First-principles data

HgSbTe2 in P-6m2 was studied in DFT (LDA), where its theoretical energy band gap equals 0.00 eV.
Within PET-OMAD-S (machine-learned potential), the TiPdSi2(100) surface in Pmn2_1 (5.9 Å film) is found to have a surface energy γ of 1.39 J m⁻².
The (100) face of AlVO4 (aluminum vanadate) in I-4m2 (3.7 Å film) was studied in DFT-PBE, where its ⟨d_NN⟩ equals 1.764 Å, its distance between the top and bottom atomic planes of the slab equals 2.694 Å and its min. internuclear distance equals 1.680 Å.
Within DFT (LDA), the Si3Ge(010) surface in Imm2 (19.3 Å film, hydrogen-capped) is found to have a theoretical energy band gap of 0.37 eV.
Within DFT (r2SCAN), a neutral vacant Si site (site 1 of 2) in SnSi3O8 in Cmmm (24-atom cell) is found to have a net spin magnetic moment per cell of 4 Bohr magnetons and a maximum site-projected spin moment of 0.542 Bohr magnetons.
Within DFT-PBEsol, a Hf atom occupying a Zr lattice site (6-fold site) in Zr4Ru2N in Fd-3m (1 in 16) is found to have a theoretical E_LUMO − E_HOMO of 0.000 eV.
A Cl atom occupying a Br lattice site in Cu2SeBr in R3m (1 in 7) was studied in PBE+D3(BJ), where its D(E) averaged from about 0.4 eV below to about 0.4 eV above E_F equals 0.516 states/eV per atom.
Within DFT (LDA), Sc4InAlBN7 in Cm (remark: doubtful: it includes the strain energy of another functional's geometry) is found to have a formation enthalpy of -1.37 eV/atom.
The (001) surface of TiGe2O6 in C2 (11.6 Å film) was studied in DFT (LDA), where its conduction band minimum below the vacuum level equals 4.91 eV.
the chalcopyrite-type zinc silicon phosphide(110) surface (17.2 Å film) was studied in TPSS (remark: doubtful: it includes the strain energy of another functional's geometry), where its surface energy γ equals 0.80 J m⁻².
AgAu11In2Sn2 in I4/mmm was studied in r2SCAN+D3(BJ) (remark: doubtful: it includes the strain energy of another functional's geometry), where its Ag6InSn–Au6InSn mixing energy (P4/mmm endmembers as reference) equals -11.40 meV atom⁻¹.
Within SCAN, Y2CH2 in P-3m1 is found to have a D(E) averaged from about 0.4 eV below to about 0.4 eV above E_F of 0.098 states/eV per atom.